DFT results

## AlCoNiTa (P4mm)
PBEsol results
resistivity times mean free path, ρλ (in the basal plane): 7.208 10⁻¹⁶ Ω m²
resistivity times mean free path, ρλ (along c): 19.63 10⁻¹⁶ Ω m²
Poisson's ratio (Hill average): 0.300
longitudinal speed of sound in a polycrystal: 5.608 km/s
transverse speed of sound in a polycrystal: 2.998 km/s
elastic Debye temperature: 428.5 K

## nickeline (AsNi), -0.75% axial strain in the [0001] direction
PBEsol results
resistivity times mean free path, ρλ (in the basal plane): 8.041 10⁻¹⁶ Ω m²
resistivity times mean free path, ρλ (along c): 7.644 10⁻¹⁶ Ω m²
energy relative to the unstrained cell: 0.435 meV/atom
uniaxial stress, positive in tension: -1.308 GPa

## tetragonal C<sub>2</sub>Y (I4/mmm), -2% axial strain in the [001] direction
r2SCAN results
resistivity times mean free path, ρλ (in the basal plane): 12.61 10⁻¹⁶ Ω m²
resistivity times mean free path, ρλ (along c): 7.760 10⁻¹⁶ Ω m²
energy relative to the unstrained cell: 8.876 meV/atom
uniaxial stress, positive in tension: -10.76 GPa

## WC-type CMo
PBEsol results
resistivity times mean free path, ρλ (in the basal plane): 15.14 10⁻¹⁶ Ω m²
resistivity times mean free path, ρλ (along c): 18.34 10⁻¹⁶ Ω m²

## kotulskite (PdTe) (P6<sub>3</sub>/mmc), at a pressure of 3 GPa
PBEsol results
resistivity times mean free path, ρλ (in the basal plane): 11.38 10⁻¹⁶ Ω m²
resistivity times mean free path, ρλ (along c): 6.788 10⁻¹⁶ Ω m²

## NbTa<sub>3</sub> (P4/mmm), at the lattice parameters of NbMo<sub>3</sub>
r2SCAN results
resistivity times mean free path, ρλ (in the basal plane): 4.065 10⁻¹⁶ Ω m²
resistivity times mean free path, ρλ (along c): 3.849 10⁻¹⁶ Ω m²

## CsCl-type AlRh, -0.5% axial strain in the [111] direction
r2SCAN results
resistivity times mean free path, ρλ (in the basal plane): 17.16 10⁻¹⁶ Ω m²
resistivity times mean free path, ρλ (along c): 17.54 10⁻¹⁶ Ω m²
energy relative to the unstrained cell: 0.326 meV/atom
uniaxial stress, positive in tension: -1.586 GPa

## Ti2MoCN2 (P3m1)
PBEsol results
resistivity times mean free path, ρλ (in the basal plane): 7.543 10⁻¹⁶ Ω m²
resistivity times mean free path, ρλ (along c): 9.225 10⁻¹⁶ Ω m²
Poisson's ratio (Hill average): 0.250
longitudinal speed of sound in a polycrystal: 9.133 km/s
transverse speed of sound in a polycrystal: 5.274 km/s
elastic Debye temperature: 819.3 K

## LaCu2 (P6/mmm), at 7.5 GPa
r2SCAN results
resistivity times mean free path, ρλ (in the basal plane): 9.435 10⁻¹⁶ Ω m²
resistivity times mean free path, ρλ (along c): 14.31 10⁻¹⁶ Ω m²

## Ag, (001) biaxial strain, ε<sub>∥</sub> = -3%, ε<sub>⊥</sub> = 0
r2SCAN results
resistivity times mean free path, ρλ (in the basal plane): 8.248 10⁻¹⁶ Ω m²
resistivity times mean free path, ρλ (along c): 8.194 10⁻¹⁶ Ω m²
energy relative to the unstrained cell: 23.21 meV/atom
mean in-plane stress, positive in tension: -7.873 GPa

## NiCu3 (P-6m2)
r2SCAN results
resistivity times mean free path, ρλ (in the basal plane): 6.140 10⁻¹⁶ Ω m²
resistivity times mean free path, ρλ (along c): 11.18 10⁻¹⁶ Ω m²

## CHfN<sub>2</sub>Nb<sub>2</sub> (P-3m1)
PBEsol results
resistivity times mean free path, ρλ (in the basal plane): 7.193 10⁻¹⁶ Ω m²
resistivity times mean free path, ρλ (along c): 8.385 10⁻¹⁶ Ω m²
Poisson's ratio (Hill average): 0.255
longitudinal speed of sound in a polycrystal: 7.231 km/s
transverse speed of sound in a polycrystal: 4.150 km/s
elastic Debye temperature: 616.7 K

## Cu<sub>2</sub>Ru (I4/mmm)
r2SCAN results
resistivity times mean free path, ρλ (in the basal plane): 4.890 10⁻¹⁶ Ω m²
resistivity times mean free path, ρλ (along c): 18.06 10⁻¹⁶ Ω m²

## bcc Li, biaxially strained by -0.8% in the (001) plane
r2SCAN results
resistivity times mean free path, ρλ (in the basal plane): 9.679 10⁻¹⁶ Ω m²
resistivity times mean free path, ρλ (along c): 9.696 10⁻¹⁶ Ω m²
energy relative to the unstrained cell: -0.126 meV/atom
mean in-plane stress, positive in tension: 0.057 GPa

## Al, biaxially strained by -0.8% in the (111) plane
AM05 results
resistivity times mean free path, ρλ (in the basal plane): 5.159 10⁻¹⁶ Ω m²
resistivity times mean free path, ρλ (along c): 4.921 10⁻¹⁶ Ω m²
energy relative to the unstrained cell: 0.614 meV/atom
mean in-plane stress, positive in tension: -1.217 GPa

## TaW<sub>2</sub> (P-3m1)
PBEsol results
resistivity times mean free path, ρλ (in the basal plane): 8.576 10⁻¹⁶ Ω m²
resistivity times mean free path, ρλ (along c): 8.523 10⁻¹⁶ Ω m²